Simulation summary

cubic YSeCl [F-43m] by rSCAN => mean electron mass 0.75 m_e